Q: What does r²SCAN+SOC give for CuLuP₂ (P4/nmm, #129)?
A: The calculated band gap is 0.00 eV.